Calculated properties

With PBEsol+DMFT at 600 K, we obtain for TiMoBr2Cl4 (P2/c) a proportion of states on the magnetic ions at that gap's poorer edge of 38 %.